{"formula": "reaction O2* → 2 O* on Al/Cu-terminated η2-CuAl(001) (axes b < c < a)", "xc": "rev-vdW-DF2", "remark": "the saddle has no imaginary mode on a rigid slab; it probably has a faster way to split; the saddle is mainly another motion than the bond's breaking", "O-O distance in the transition state (breaking bond) [Å]": 1.49, "net Bader charge on the adsorbate in the transition state [e]": -1.64, "zero-point correction to the forward barrier [eV]": -0.01}